Benchmark for high-temperature clinoenstatite (MgSiO3) (C2/c)

Bulk modulus: calculated: r2SCAN+rVV10 125 GPa; PBE 91 GPa; r2SCAN 120 GPa | expt.: 106.9 GPa (high-pressure clinoenstatite, 300 K, isothermal, uncertainty 26 GPa); 104 GPa (clinoenstatite HP-C2/c, high-pressure phase); 106.4 GPa (high-pressure clinoenstatite, 300 K, isothermal, uncertainty 17 GPa)